LAK on r2SCAN geometries predicts that an In atom (bonded to 5 O; 3.84 Å from the defect) at an O vacancy (charge +2; the missing O was bonded to 3 In; nearest metals In at 2.3 Å, In at 2.4 Å, In at 3.0 Å, Ga at 3.5 Å and In at 3.6 Å) in low-density a-InGaZnO₄ model with ρ = 5.53 g·cm⁻³ (remark: such values missed their lab check, which had only other elements; a learned potential made the glass; includes a lasting rearrangement of the glass) has a C_Q(¹¹⁵In) of 172 MHz.